r2SCAN+rVV10 predicts that the (20-1) face of ordered Hg0.2Zn0.8Se (P21) has a specific surface energy of 0.45 J/m2.

r2SCAN+rVV10 predicts that SrC3 (P63/mmc) has a volume of 14.1 A^3/atom.

r2SCAN+rVV10 gives Ta2VBi (Cm) a maximum magnetic moment on an individual atom of 1.58 μ_B, a net magnetization of 0.00 T and a modulus of the electron spin polarization P(E_F) of 0.00 %.

r2SCAN gives Ba9B60O20 (C2) an incompressibility of 151 GPa.

r2SCAN predicts that Zn2Sc2O5 (Cc) has a formation energy from the elements of -2.81 eV atom⁻¹.

r2SCAN predicts that Sr2In3N2 (Cmcm) has a volume of 21.0 A^3/atom.

r2SCAN+rVV10 predicts that FeScGeSe5 (P-1) has a mass density of 4.52 g/cm^3, an energy relative to the most stable decomposition products of 50 meV/atom and a cohesive energy of the solid of 4.14 eV atom⁻¹.

r2SCAN predicts that GaSi2 (Pmna) has a net magnetic moment μ of 0.00 μB/atom.

r2SCAN+rVV10 predicts that TiP (Fm-3m) has a mass density of 4.26 g/cm^3, a cohesive energy of the solid of 5.47 eV atom⁻¹ and an electronic DOS g(E_F) of 0.625 per eV per atom. In the lab, TiP (P63/mmc) shows a density of 4.08 g/cm³ (crystal or theoretical maximum density).

r2SCAN predicts that GaBN2 (P21) has a volume of 9.8 A^3/atom.

r2SCAN predicts that Cr7Ge (Pmma) has a formation energy from the elements of 0.01 eV atom⁻¹.

r2SCAN predicts that Fe2Co2B (C2/m) has a formation energy from the elements of -0.17 eV atom⁻¹.

r2SCAN+rVV10 gives ZnTiSb2O6 (P21/c) a theoretical smallest direct gap of 3.22 eV.

r2SCAN+rVV10 gives the (11-20) face of K3SbSe4 (R3c) an ionization energy of 4.21 eV.

r2SCAN gives Mo5Si3C (P63/mcm) a net magnetic moment μ of 0.00 μB/atom.

r2SCAN+rVV10 predicts that Ga2Sn2O3 (C2/m) has a volume of 15.3 A^3/atom.

HSE06 predicts that As2Te3 (I213) has a theoretical smallest direct gap of 2.12 eV. In the lab, As2Te3 (monoclinic, C2/m) shows a band gap of 1.0 eV (0 K).

r2SCAN gives Nb12CrGa5C6 (P-62m) a volume of 14.5 A^3/atom.

PBEsol predicts that UTi (Pmma) has a mass density of 13.66 g/cm^3, an energy relative to the most stable decomposition products of 15 meV/atom and an electronic DOS g(E_F) of 1.48 per eV per atom.

r2SCAN+rVV10 predicts that FeTa2Te6 (P4/mmm) (remark: the magnetic order is undecided) has a maximum magnetic moment on an individual atom of 2.96 μ_B, a net magnetization of 0.16 T, a modulus of the electron spin polarization P(E_F) of 11 % and a FM stabilisation energy against the most favourable competing order of 0.0 meV per magnetic atom.

r2SCAN predicts that Mn2PtAl (Cmcm) has a formation energy from the elements of -0.66 eV atom⁻¹.

r2SCAN gives SrSn2O5 (Pbam) a net magnetic moment μ of 0.00 μB/atom.

r2SCAN predicts that NaCaGd2Y3O5Br2Cl4 (Cm) has a maximum magnetic moment on an individual atom of 6.89 μ_B, a net magnetization of 0.00 T and a FM stabilisation energy against the most favourable competing order of -33 meV per magnetic atom.

r2SCAN+rVV10 gives Cu4OI2 (Cmme) a net magnetic moment μ of 0.00 μB/atom.

r2SCAN+rVV10 gives In2UO6 (Pbcn) an incompressibility of 154 GPa.

r2SCAN predicts that Ti2RhCu2Ge2Si2 (Pnma) (without spin polarization) has a mass density of 6.69 g/cm^3, a cohesive energy of the solid of 4.78 eV atom⁻¹ and an electronic DOS g(E_F) of 0.429 per eV per atom.

r2SCAN gives LiSr2FeN2 (P42/mmc) a formation energy from the elements of -0.60 eV atom⁻¹.

r2SCAN+rVV10 predicts that Fe2Ni2PdAs4 (Cm) (remark: the magnetic order is undecided) has a maximum magnetic moment on an individual atom of 2.93 μ_B and a modulus of the electron spin polarization P(E_F) of 8 %.

r2SCAN gives BeWN2 (P3m1) a formation energy from the elements of -0.60 eV atom⁻¹.

HSE06 predicts that BiGaO3 (P21/m) has a theoretical E_gap of 2.89 eV.

r2SCAN gives Pt3AgO (P2/m) a mass density of 16.01 g/cm^3, an energy relative to the most stable decomposition products of 53 meV/atom, a cohesive energy of the solid of 4.73 eV atom⁻¹ and an electronic DOS g(E_F) of 0.73 per eV per atom.

r2SCAN gives Ba2La2NiAs4 (P-6m2) a mass density of 5.64 g/cm^3, an energy relative to the most stable decomposition products of 201 meV/atom, a cohesive energy of the solid of 4.33 eV atom⁻¹ and an electronic DOS g(E_F) of 0.65 per eV per atom.